compound  symmetry  method  maximum polar-mode LO frequency ω_LO [1/cm]
hexagonal Cs3Zr2I9  P63/mmc  r2SCAN and r2SCAN+rVV10  197